First-principles data

Pd₂BiTe (P-6m2) / r²SCAN+rVV10 / theoretical band gap 0.00 eV